r²SCAN gives Zn$_4$KSbO$_7$ (space group No. 186) a rigidity modulus of 52 GPa and a Young's modulus (Y) of 139 GPa.
r²SCAN gives TaHfSe (space group No. 129) a rigidity modulus of 41 GPa and a Young's modulus (Y) of 101 GPa.
r²SCAN+rVV10 gives Cu$_3$GeO$_4$ (space group No. 31) a rigidity modulus of 22 GPa and a Young's modulus (Y) of 61 GPa.
r²SCAN+rVV10 gives PbTlLi$_6$ (space group No. 166) a rigidity modulus of 17 GPa and a Young's modulus (Y) of 43 GPa.
r²SCAN+U gives Fe$_{15}$Ge$_8$O$_{36}$ (space group No. 2) a rigidity modulus of 64 GPa and a Young's modulus (Y) of 166 GPa.
r²SCAN gives Cd$_4$MgS$_5$ (space group No. 82) a rigidity modulus of 18 GPa and a Young's modulus (Y) of 49 GPa.
r²SCAN predicts that Co$_2$Ca$_3$O$_6$ (space group No. 167) has a rigidity modulus of 66 GPa and a Young's modulus (Y) of 171 GPa.
r²SCAN+U gives MnNi$_3$Na$_6$Sb$_2$O$_{12}$ (space group No. 3) a rigidity modulus of 71 GPa and a Young's modulus (Y) of 176 GPa.
r²SCAN predicts that Nb$_3$TiN$_6$ (space group No. 11) has a rigidity modulus of 116 GPa and a Young's modulus (Y) of 303 GPa.
r²SCAN gives tetragonal Ba2ThS4 (space group I-42d) a rigidity modulus of 21 GPa and a Young's modulus (Y) of 56 GPa.
r²SCAN predicts that β-Mn-type Co$_2$Mo$_3$N has a rigidity modulus of 97 GPa and a Young's modulus (Y) of 262 GPa.
r²SCAN gives IrRhO$_4$ (space group No. 65) a rigidity modulus of 107 GPa and a Young's modulus (Y) of 284 GPa.